DFT results

## Ga₄CdP₄Se [R3m, No. 160], lattice fixed to that of CdGa₄As₄Se
DFT-PBEsol results
harmonic average of the effective mass of holes over crystal directions: 0.136 mₑ

## Ga₂SeSTe [Cc, No. 9], shear strain of +4.5% between the [010] and [001] directions
optB88-vdW results
harmonic average of the effective mass of holes over crystal directions: 0.479 mₑ

## ordered Cs₂Rb₀.₅K₀.₅Sb [P6̄m2, No. 187]
DFT (r2SCAN) results
harmonic average of the effective mass of holes over crystal directions: 1.418 mₑ

## Sc3InGaN5 [Imm2]
DFT (r2SCAN) results
harmonic average of the effective mass of holes over crystal directions: 0.512 mₑ

## Mg₃BeS₂Se₂ [R3m, No. 160]
TASK results
harmonic average of the effective mass of holes over crystal directions: 0.724 mₑ

## Ti₄Pb₂O₉F₂ [C2/m, No. 12], biaxially strained by +2% in the (010) plane
DFT (LDA) results
remark: doubtful
harmonic average of the effective mass of holes over crystal directions: 3.778 mₑ

## ordered Ba₀.₈Sr₀.₂O [I4/m, No. 87]
DFT (r2SCAN) results
harmonic average of the effective mass of holes over crystal directions: 0.998 mₑ

## SnCaC₂O₆ [R3̄, No. 148], biaxially strained by +3% in the (0001) plane
MGGAC results
harmonic average of the effective mass of holes over crystal directions: 2.816 mₑ

## beta-PbO [Pbcm, No. 57], under 4 GPa
GLLB-SC results
remark: doubtful
harmonic average of the effective mass of holes over crystal directions: 1.507 mₑ

## CTe₂ [Pbcn, No. 60], biaxially strained by -1.6% in the (001) plane
r²SCAN+D3(BJ) results
harmonic average of the effective mass of holes over crystal directions: 0.347 mₑ
strain energy per atom: 0.826 meV per atom
half-trace of the in-plane stress tensor (compression negative): -0.245 GPa

## LiS [P6₃/mmc, No. 194], +4.5% biaxial (0001) strain at constant perpendicular cell length
DFT (r2SCAN) results
harmonic average of the effective mass of holes over crystal directions: 0.927 mₑ
strain energy per atom: 20.26 meV per atom
half-trace of the in-plane stress tensor (compression negative): 4.072 GPa

## SrLi₂GeSe₄ [I4̄2m, No. 121], under 1.5 GPa
DFT (LDA) results
harmonic average of the effective mass of holes over crystal directions: 0.528 mₑ

## wurtzite CdS [P6₃mc, No. 186], -0.5% strain applied along the [11̄00] axis
DFT-PBEsol results
harmonic average of the effective mass of holes over crystal directions: 0.337 mₑ
strain energy per atom: 0.125 meV per atom
uniaxial stress σ (positive in tension): -0.246 GPa
experiment: unstrained CdS (P63mc): hole mass 0.8 m_e (density-of-states)

## NiYSb [F4̄3m, No. 216], biaxially strained by -0.8% in the (001) plane
DFT-PBEsol results
remark: doubtful: the gap is so narrow that the bands may be inverted
harmonic average of the effective mass of holes over crystal directions: 0.266 mₑ

## Xe [Im3̄m, No. 229]
GLLB-SC results
remark: doubtful
harmonic average of the effective mass of holes over crystal directions: 2.292 mₑ

## MgCrGaO4 [Imma]
BEEF-vdW results
remark: not the ground state
harmonic average of the effective mass of holes over crystal directions: 2.497 mₑ
largest on-site spin moment: 2.809 μB

## C22H24S2 [P-1], at 3 GPa
optB88-vdW results
remark: doubtful
harmonic average of the effective mass of holes over crystal directions: 1.994 mₑ

## Kr [P63/mmc], +1% uniaxial strain along [1-100]
rVV10 results
harmonic average of the effective mass of holes over crystal directions: 1.779 mₑ

## ordered W₀.₇₅Mo₀.₂₅O₃ [Pmmm, No. 47], biaxially strained by -0.8% in the (010) plane
r²SCAN+rVV10 results
remark: doubtful
harmonic average of the effective mass of holes over crystal directions: 1.680 mₑ

## MoY₂Ca₃O₉ [P3̄m1, No. 164]
DFT-PBEsol results
harmonic average of the effective mass of holes over crystal directions: 1.491 mₑ

## Ti₂PbCaO₆ [Amm2, No. 38]
DFT-PBEsol results
remark: doubtful
harmonic average of the effective mass of holes over crystal directions: 1.570 mₑ

## ScGe₂SbTe₅ [P3m1, No. 156]
rev-vdW-DF2 results
harmonic average of the effective mass of holes over crystal directions: 0.129 mₑ

## Pb5S2SeTe2 [I4mm], at 1 GPa
DFT-PBEsol results
remark: doubtful: the gap is so narrow that the bands may be inverted
harmonic average of the effective mass of holes over crystal directions: 0.174 mₑ

## NiAs-type MgTe
DFT-PBEsol results
harmonic average of the effective mass of holes over crystal directions: 0.294 mₑ

## C₆H₃Cl₂NO₂ [P2₁/m, No. 11]
rVV10 results
remark: doubtful
harmonic average of the effective mass of holes over crystal directions: 4.135 mₑ

## Al₂LaScO₆ [P3̄m1, No. 164]
DFT (LDA) results
harmonic average of the effective mass of holes over crystal directions: 1.654 mₑ

## ordered Hg₀.₄Zn₀.₆S₀.₂Se₀.₈ [R3m, No. 160]
DFT (r2SCAN) results
harmonic average of the effective mass of holes over crystal directions: 0.201 mₑ

## K2CaTiSe4 [P-1], P-1 order
DFT (r2SCAN) results
harmonic average of the effective mass of holes over crystal directions: 0.522 mₑ
energy relative to the ordered P2/m structure: -27.45 meV per atom

## Ca₃PbS₄ [Cmmm, No. 65]
DFT (r2SCAN) results
harmonic average of the effective mass of holes over crystal directions: 0.695 mₑ

## Ga₂S₃ [I4₁md, No. 109], +1% strain applied along the [001] axis
DFT (r2SCAN) results
harmonic average of the effective mass of holes over crystal directions: 0.679 mₑ
strain energy per atom: 0.309 meV per atom
uniaxial stress σ (positive in tension): 0.532 GPa

## C₆H₁₄P₄O₄Te₂ [P1̄, No. 2], biaxially strained by -2.4% in the (001) plane
r²SCAN+D3(BJ) results
harmonic average of the effective mass of holes over crystal directions: 1.775 mₑ

## ordered Mg₀.₂₅Zn₀.₇₅Te [P3m1, No. 156]
DFT-PBEsol results
harmonic average of the effective mass of holes over crystal directions: 0.247 mₑ